amorphous Al58Si42 oxide by r2SCAN+rVV10 (remark: a learned potential made the glass; this method failed its lab check; its conductivities tend to be low) → Allen-Feldman thermal conductivity at 100 K 0.473 W m⁻¹ K⁻¹, Allen-Feldman thermal conductivity at 150 K 0.708 W m⁻¹ K⁻¹, Allen-Feldman thermal conductivity at 200 K 0.882 W m⁻¹ K⁻¹, Allen-Feldman thermal conductivity at 250 K 1.01 W m⁻¹ K⁻¹, Allen-Feldman thermal conductivity at 400 K 1.23 W m⁻¹ K⁻¹, Allen-Feldman thermal conductivity at 500 K 1.31 W m⁻¹ K⁻¹
amorphous Hf38La31Zr22Ta9 oxide by r2SCAN (remark: a learned potential made the glass) → static k value 21.280
a-Y0.5Zr0.5Ox by r2SCAN+rVV10 (remark: a learned potential made the glass; this method failed its lab check; its conductivities tend to be low) → Allen-Feldman thermal conductivity at 100 K 0.500 W m⁻¹ K⁻¹, Allen-Feldman thermal conductivity at 150 K 0.698 W m⁻¹ K⁻¹, Allen-Feldman thermal conductivity at 200 K 0.832 W m⁻¹ K⁻¹, Allen-Feldman thermal conductivity at 250 K 0.923 W m⁻¹ K⁻¹, Allen-Feldman thermal conductivity at 400 K 1.06 W m⁻¹ K⁻¹, Allen-Feldman thermal conductivity at 500 K 1.10 W m⁻¹ K⁻¹
a-Al0.5Y0.38Zr0.12Ox by r2SCAN+rVV10 (remark: a learned potential made the glass) → electronic contribution to the dielectric constant 3.48, ε_static 13.5
a-Si–As–Te–Se (18 at.% Si, 19 at.% As, 18 at.% Te and 45 at.% Se) by r2SCAN+rVV10 (remark: a learned potential made the glass; this method failed its lab check; its conductivities tend to be low) → Allen-Feldman thermal conductivity at 600 K 0.138 W m⁻¹ K⁻¹
a-Ge–Si–Se (29 at.% Ge, 35 at.% Si and 36 at.% Se) by r2SCAN (remark: a learned potential made the glass) → static k value 12.732
a-As–Se (14 at.% As and 86 at.% Se) by r2SCAN+rVV10 (remark: a learned potential made the glass) → dens. 4.19 g cm⁻³
amorphous silicon germanium oxide (Ge/(Si+Ge) = 0.14) by r2SCAN+rVV10 (remark: a learned potential made the glass) → dens. 2.51 g cm⁻³
a-As–S (46 at.% As and 54 at.% S) by HSE06 (remark: a learned potential made the glass) → calculated electronic gap not counting tail states 2.546 eV
amorphous Ge21P6Se65S8 by r2SCAN+rVV10 (remark: a learned potential made the glass) → electronic contribution to the dielectric constant 6.28, ε_static 8.20
a-Si-Al-O-N (cation ratio Si:Al = 93:7, N/(N+O) = 0.93) by r2SCAN+rVV10 (remark: a learned potential made the glass) → electronic contribution to the dielectric constant 4.04, ε_static 8.34
a-ZnGaWOx (Zn:Ga:W = 79:15:6) by r2SCAN+rVV10 (remark: a learned potential made the glass) → mass density ρm 5.745 g cm⁻³, Young's modulus 90.966 GPa, average number of nearest neighbors per cation 4.306, average distance between bonded atoms 1.962 angstrom, ΔE_form -1.703 eV per atom
a-Ta0.72W0.28Ox by r2SCAN with HSE06's shift (remark: a learned potential made the glass) → calculated Tauc gap 4.189 eV, index of refraction at 633 nm 2.049
amorphous zinc indium oxide (Zn0.6In0.4O1.2) by r2SCAN+rVV10 (remark: a learned potential made the glass) → isochoric specific heat capacity from harmonic phonons at 100 K 0.201 J/g·K, isochoric specific heat capacity from harmonic phonons at 150 K 0.285 J/g·K, isochoric specific heat capacity from harmonic phonons at 200 K 0.348 J/g·K, isochoric specific heat capacity from harmonic phonons at 250 K 0.392 J/g·K, isochoric specific heat capacity from harmonic phonons at 300 K 0.424 J/g·K, isochoric specific heat capacity from harmonic phonons at 400 K 0.462 J/g·K
a-In-Ga-Zn-O (cation ratio In:Ga:Zn = 76:18:6) by r2SCAN (remark: a learned potential made the glass) → static k value 15.436
Mo–Cu metallic glass (77 at.% Mo and 23 at.% Cu) by r2SCAN (remark: a learned potential made the glass; some cells are partly ordered; this method failed its lab check) → thermal conductivity (electron + phonon) at 100 K 2.70 W m⁻¹ K⁻¹, thermal conductivity (electron + phonon) at 150 K 3.86 W m⁻¹ K⁻¹, thermal conductivity (electron + phonon) at 200 K 4.96 W m⁻¹ K⁻¹, thermal conductivity (electron + phonon) at 250 K 6.04 W m⁻¹ K⁻¹, thermal conductivity (electron + phonon) at 400 K 9.26 W m⁻¹ K⁻¹, thermal conductivity (electron + phonon) at 500 K 11.4 W m⁻¹ K⁻¹